Calculated properties

Q: What does PBEsol ΔSCF on r2SCAN+rVV10 geometries give for a C atom (bonded to 3 H and Si; C-Si 1.85 Å; one of 2 alike) of intact adsorbed SiMe3(OMe) on pristine α-Al2O3(0001) (adsorbed at an areal density of 0.73/nm²) (remark: its lab check passed, but had no case like this; at best metastable, as a reacted form is lower)?
A: The BE(C 1s) relative to E_vac of the surface prior to adsorption (single-line experimental calibration) is 289.53 eV.

Task: estimate the r2SCAN-D4//PBE0-D3(BJ) result for the gas-phase reaction Al(CH3CH(CH3)O)Cl2 → AlCl2 + CH3CH(CH3)O (remark: not checked against measurements).
Answer: molar enthalpy of reaction at 298 K 447.4 kJ mol⁻¹

Q: What does RPBE//rev-vdW-DF2 give for decomposition of adsorbed CHC(O)O to adsorbed CO2 and adsorbed CH on the Cu(111) surface?
A: The transition-state energy relative to the adsorbed reactant is 0.60 eV.

Task: estimate the DD-PBE0 on HSE06 geometries result for an aluminum–fluorine defect pair (Al_Ga–F_i) in monoclinic InGaZnO4 (space group No. 10) (Ga and Zn ordered in rows, charge 0, spin 1/2, about C1 symmetry, nucleus: In with 6 O at 2.14 to 2.25 Å, 4.94 Å from the atom with the most spin) (remark: the sign means little, as η is near 1).
Answer: ¹¹⁵In nuclear quadrupole coupling constant -169 MHz

Q: What does HSE06 ΔSCF on r2SCAN geometries give for an O atom (neighbours Ga at 1.89 Å (which has 4 O), Zn at 1.97 Å (3 O), Zn at 2.09 Å (5 O), In at 2.16 Å (5 O); 2.58 Å from the defect) at an O vacancy (charge +2; the missing O was bonded to 2 In and 2 Zn; nearest metals In at 2.2 Å, In at 2.3 Å, Zn at 2.4 Å, Zn at 2.8 Å and Zn at 3.0 Å) in amorphous In-Ga-Zn oxide (In:Ga:Zn = 3:1:1) (remark: not checked against measurements; a learned potential made the glass; without the cell's charged background, about 0.2 eV higher per unit of positive charge)?
A: The oxygen 1s core-level binding energy minus its mean value in the film without defects is 1.07 eV.

Task: estimate the CCSD(T) with measured sublimation enthalpies result for the reaction Mo(PhEt)2(g) + 1/4 (CH3)3CNH2(g) → Mo(s) + 11/2 CH3CCH(g) + 1/4 CH3CN(g) (PhEt: ethylbenzene).
Answer: enthalpy of reaction at 298 K 9.05 eV

Q: What does GGA-PBEsol give for the Σ55 (756)[11-2] symmetric tilt grain boundary in fcc Al (remark: not checked against measurements)?
A: The work of separation is 1.62 J/m².

Q: What does transition-state theory on optB88-vdW//r2SCAN+rVV10 give for the reaction C3H9OSi* + H* → C3H10OSi at a full inhibitor layer of (dimethylamino)trimethylsilane (bound by SiMe3(NMe2) + H* → SiC3H9* + C2H7N; 2.5 per nm²) on (101) surface of α-cristobalite SiO2 with 4.9 single Si-OH groups per nm² (1.63 nm² periodic slab model) (remark: r2SCAN+rVV10 missed its lab check on layers' densities and losses; no saddle was found)?
A: The log10 of net reaction events per site per second at 150 °C, disregarding competing reactions is -42.1, the log10 of net reaction events per site per second at 250 °C, disregarding competing reactions is -30.5, the log10 of net reaction events per site per second at 350 °C, disregarding competing reactions is -22.7 and the log10 of net reaction events per site per second at 450 °C, disregarding competing reactions is -17.1.

Task: estimate the LAK + defect scattering theory result for a germanium atom occupying a silicon lattice site (Ge_Si) in cubic NiSi2 (space group No. 225) (remark: not checked against measurements; the real crystal may never be dilute in its defects; may not be converged with the cell's size).
Answer: dilute-limit defect resistivity per at.% 0.916 μΩ cm per at.%

Q: What does r2SCAN + Boltzmann transport with electron-phonon scattering give for rhombohedral Sr2N (space group No. 166) (remark: this method missed its lab check on Hall coefficients for a constant mean free path; without dispersion, so weakly bound layers or chains may lie too far apart; so anisotropic that a polycrystal's value can lie far from the mean)?
A: The ordinary Hall coefficient for B ∥ a and ω_cτ ≪ 1 at 295 K (R_H < 0 for electrons) is -8.27 ×10⁻¹⁰ m³/C, the ordinary weak-field Hall coefficient at 295 K with the field along the c axis (negative for electron-like carriers) is -5.74 ×10⁻¹⁰ m³/C, the ordinary R_H at 295 K (low-field limit, directional average, negative if electron-like) is -7.42 ×10⁻¹⁰ m³/C and the phonon-limited μ_H at 295 K (from directional averages) is 90 cm²/(V s).

Q: What does r2SCAN+rVV10 give for AlN(10-10), with one F on each top Al and one H on each top N, after adsorbing 4.3 HF per nm² (in-plane supercell area: 0.93 nm2) (remark: a rebuilt layer, which a real surface needn't reach)?
A: The mean Bader charge on the unmodified surface, lifted Al bonded to 2 added F is 2.53 e, the post-modification mean Bader charge, lifted surface Al bonded to 2 added F is 2.61 e, the initial mean length of the Al–N back bonds that survive modification, for surface Al that ends up lifted and bonded to 2 added F is 1.893 angstrom and the Al–N bond length following modification, averaged over the intact back bonds of raised surface Al bonded to 2 added F is 1.995 angstrom.

Q: What does LAK + Boltzmann transport with a constant mean free path give for orthorhombic CaIrSn2 (space group No. 63) (structure optimized with r2SCAN, axes chosen so that b > c > a) (remark: not checked against measurements)?
A: The transverse orbital magnetoresistance ratio averaged over three axes for field times mean free path of 100 T nm is 1.5 %, the transverse orbital magnetoresistance ratio averaged over three axes for field times mean free path of 1000 T nm is 37 %, the longitudinal Lorentz-force magnetoresistance Δρ/ρ_0 (three-axis mean, B × mean free path = 100 T nm) is 0.44 % and the longitudinal Lorentz-force magnetoresistance Δρ/ρ_0 (three-axis mean, B × mean free path = 1000 T nm) is 9.4 %.

Q: What does detailed balance with unit sticking on r2SCAN+rVV10//rev-vdW-DF2 give for SiCl3I* on Co/Si-terminated CoSi(100) (remark: the same calculation in rev-vdW-DF2 missed its lab check on binding energies; the slab's lower magnetic state isn't used)?
A: The base-10 logarithm of the desorption rate constant in s⁻¹ at 200 °C is 5.2, the base-10 logarithm of the desorption rate constant in s⁻¹ at 300 °C is 7.1 and the base-10 logarithm of the desorption rate constant in s⁻¹ at 400 °C is 8.5.

Q: What does HSE06 ΔSCF on r2SCAN+rVV10 geometries give for a P atom (in Cl2P; bonded to 2 Cl, and to Si of the surface) of reacted PCl3 (split into Cl2P (on Si) and Cl (on Si)) on Si(100)-(2×1), with one H on each dimer atom (coverage 0.85 per nm²) (remark: its lab check passed, but had no case like this; other products may be lower; less sure, as electrons probably drifted into a level that the hole pulls down)?
A: The BE(P 2p3/2) relative to E_vac of the surface prior to adsorption (single-line experimental calibration) is 136.31 eV.

Task: estimate the rev-vdW-DF2 result for HCHO/Mo3Si(110) (Si-terminated).
Answer: ΔZPE of adsorption 0.08 eV, q_ads (Bader) -1.02 e, adsorbate-induced work function change, one adsorbate per 1.35 nm² 0.02 eV and highest harmonic vibrational frequency of the adsorbate 2932 1/cm

Task: estimate the r2SCAN + T-matrix and Boltzmann transport result for a boron atom occupying a beryllium lattice site (B_Be) in wurtzite BeO (space group No. 186) (1×10²⁰ cm⁻³ of defects in the +1 charge state, neglecting phonon-carrier scattering) (remark: this method missed its lab check on dopants that give free carriers).
Answer: ⟨τ_ph-def⁻¹⟩ at 3 THz (mass difference only) 0.0019 ns⁻¹, ⟨τ_ph-def⁻¹⟩ at 4 THz (mass difference only) 0.0062 ns⁻¹, ⟨τ_ph-def⁻¹⟩ at 6 THz (mass difference only) 0.035 ns⁻¹, ⟨τ_ph-def⁻¹⟩ at 8 THz (mass difference only) 0.13 ns⁻¹, ⟨τ_ph-def⁻¹⟩ at 12 THz (mass difference only) 1.1 ns⁻¹ and ⟨τ_ph-def⁻¹⟩ at 16 THz (mass difference only) 1.2 ns⁻¹

Task: estimate the r2SCAN with HSE06 band edges result for chromium in an interstitial position (Cr_i) in zinc blende AlP (space group No. 216) (dopant-favourable growth limit, μ_Cr − μ_Cr(elemental) = -0.06 eV) (remark: a lower state may be missing; not checked against measurements).
Answer: formation energy at the VBM for charge state +2 -0.07 eV, formation energy at the VBM for charge state +1 0.20 eV and formation energy (E_F = E_g/2) 1.34 eV

Q: What does scalar-relativistic r2SCAN give for a pair of neutral Kr and Ir atoms in vacuum (lowest-energy state found, classical scattering from the repulsive branch, Kr incident on Ir at rest, as a function of laboratory energy) (remark: not checked against measurements)?
A: The nuclear stopping cross section per target atom at a projectile energy of 144 eV is 301 eV Å², the nuclear stopping cross section per target atom at a projectile energy of 431 eV is 591 eV Å², the nuclear stopping cross section per target atom at a projectile energy of 1436 eV is 1130 eV Å² and the nuclear stopping cross section per target atom at a projectile energy of 4308 eV is 1860 eV Å².

Task: estimate the r²SCAN result for Ti at the Σ5 (210)[001] symmetric tilt grain boundary in fcc Rh (one solute atom per 0.81 nm²) (remark: only its sign was checked against measurements; the host has moments that may be an artifact).
Answer: Rice-Wang change in work of separation per solute atom, solute at its most stable site on either fracture surface (negative if embrittling) -0.22 eV and change in ideal work of separation per area, solute in its most stable free-surface site on either side -0.04 J/m²

Task: estimate the r²SCAN result for purple plague (AuAl2) (space group Fm-3m) (remark: not checked against measurements).
Answer: areal ballistic conductance for transport normal to the (001) plane 0.734 ×10¹⁵ S/m², areal ballistic conductance for transport normal to the (110) plane 0.715 ×10¹⁵ S/m², areal ballistic conductance for transport normal to the (111) plane 0.757 ×10¹⁵ S/m² and ballistic conductance per area, mean over all planes 0.737 ×10¹⁵ S/m²

Q: What does GGA-PBEsol give for wurtzite-structure AlN containing 16.7 at.% zinc and 16.7 at.% zirconium relative to total cations ((0001) layer biaxially strained by 0%, one Al32Zn8Zr8N48 quasirandom cell, no configurational averaging) (remark: the same calculation in r2SCAN+rVV10 missed its lab check)?
A: The thickness-mode electromechanical coupling coefficient kt² is 13.4 %.

Task: estimate the transition-state theory on r2SCAN+rVV10 result for the reaction Si-O + HF → Si-F + H-O of one molecule with one Si-O bond in PSG with a cation fraction P/(P + Si) of 1/9 (model Si32P4O74) (one site chosen for a low-lying TS, d(Si–O) = 1.62 Å, ∠Si–O–Si = 132°, 4 O on the attacked Si, 2 Si on the leaving O) (remark: not checked against measurements; the glass is a bond-switching model; no tunnelling or back reaction).
Answer: log10 of the frequency factor in s⁻¹ at 25 °C, zero-point term included 13.5, log10(k/s⁻¹) at 400 °C, with the molecule already next to the bond 4.6, log10 of the reaction rate per bond in s⁻¹ at 400 °C, in equilibrium with the gas at 1 bar 2.3, log10 of the frequency factor in s⁻¹ at 400 °C, zero-point term included 12.7, log10(k/s⁻¹) at 900 °C, with the molecule already next to the bond 7.8 and log10 of the reaction rate per bond in s⁻¹ at 900 °C, in equilibrium with the gas at 1 bar 3.7

Task: estimate the PBEsol ΔSCF on r2SCAN+rVV10 geometries result for a C atom (in C5H16NSi, which has no bond to the surface; bonded to 3 H and Si; C-Si 1.86 Å) of reacted SiMe3(NMe2) (turned into C5H16NSi (with H from the slab, with no bond to the surface)) on hydroxylated (001) face of anatase-phase TiO2 bearing 4.7 terminal OH groups per square nanometer (adsorbed at an areal density of 0.78/nm²) (remark: not checked against measurements; the real surface's full reconstruction is left out; other products may be lower).
Answer: XPS chemical shift of C 1s with respect to C bonded to 3 H and one Si in gaseous (dimethylamino)trimethylsilane 1.34 eV

Task: estimate the GGA-PBEsol result for Ruddlesden-Popper Sr4Ti3O10 with 2 Al for Ti and 1 O vacancy in 2 formula units (lowest arrangement found, stress-free, space group Amm2, the ideal Ruddlesden-Popper cell's axes a ≤ b) (remark: not checked against measurements).
Answer: cell length a 3.838 angstrom, b-axis lattice constant 3.838 angstrom, length of lattice vector c 28.032 angstrom, formula unit volume V_fu 206.47 Å³ and mean angle subtended at a shared anion by adjacent octahedral cations 172.2 degrees

Q: What does CCSD(T)//PBE0-D3(BJ) give for the gas-phase reaction ZnH(CF3) → Zn + CHF3 (remark: not checked against measurements)?
A: The one-step activation enthalpy at 298 K is 314.0 kJ mol⁻¹.

Q: What does GGA-PBEsol give for La,Ta:HfO2, orthorhombic Pbcn, 6.25% La + 6.25% Ta on cation sites (stress-free, Hf28La2Ta2O64 SQS supercell, one configuration) (remark: not checked against measurements)?
A: The total energy relative to the ferroelectric orthorhombic phase (Pca21) is 47.8 meV per formula unit.

Q: What does scalar-relativistic ωB97M-V give for a pair of neutral Cd and Te atoms in vacuum (lowest electronic state found, head-on collision, vs. center-of-mass energy) (remark: not checked against measurements)?
A: The distance of closest approach at 1 eV is 2.121 angstrom, the distance of closest approach at 3 eV is 1.984 angstrom, the distance of closest approach at 10 eV is 1.760 angstrom, the distance of closest approach at 30 eV is 1.513 angstrom, the distance of closest approach at 100 eV is 1.235 angstrom and the distance of closest approach at 300 eV is 0.991 angstrom.

Q: What does HSE06-D3(BJ)//r2SCAN+rVV10 give for the reaction Cl* + H* → HCl(g) (recombinative desorption) at two neighbouring top atoms (C-Cl and C-H) on otherwise H-covered 4H-SiC(000-1) (0.98 nm² cell) (remark: r2SCAN+rVV10 missed its lab check on barriers; its electronic state is in doubt; the saddle may be that of another motion)?
A: The forward activation energy is 3.51 eV and the backward barrier from an intermediate is 0.02 eV.

Q: What does r2SCAN on r2SCAN+rVV10 geometries give for an Al atom (in C2H6Al; bonded to 2 C, and to 2 Ru of the surface) of reacted AlMe2Cl (split into C2H6Al (on Ru) and Cl (on Al and Ru)) on clean RuAl(110) slab (adsorbed at an areal density of 1.00/nm²) (remark: other products may be lower)?
A: The Bader effective charge of aluminum in the ground state is 2.00 e, the Q_Bader of Al (final state, incl. core-hole charge) is 1.11 e and the Bader electrons gained by the adsorbate upon core-hole creation (overestimates the charge transfer) is 1.63.

Q: What does LAK + defect scattering theory give for interstitial N in Hf2Si (space group I4/mcm) (remark: not checked against measurements)?
A: The direction-averaged residual resistivity per atomic percent in the dilute limit is 63.8 μΩ cm per at.%.

Task: estimate the DD-PBE0 result for the N-for-O substitution in amorphous Ga-Zn oxide with 5 Ga to every 1 Zn (O site, originally CN = 4 with r(Ga–O) = 1.90, 1.92 Å and r(Zn–O) = 2.01, 2.12 Å) (remark: a learned potential made the glass; not checked against measurements, and a related check on crystals missed; a single hole may be bound too weakly; one site in one model).
Answer: effective Hubbard correlation energy U of the defect -0.41 eV

Task: estimate the CCSD(T)//ωB97X-D3(BJ) result for the gas-phase dissociative ionization e⁻ + PtMe3(OH) → PtMe2(OH) + CH3⁺ + 2 e⁻ (remark: not checked against measurements).
Answer: thermochemical threshold E_th(0 K) 12.01 eV